DFT results

crystal	symmetry	functional	long-wavelength transverse optical (TO) phonon frequency [cm⁻¹]	expt.
rock-salt RbBr	Fm-3m	revPBE	63.1	zone-centre TO phonon 88 cm⁻¹ (infrared reflectivity oscillator fit)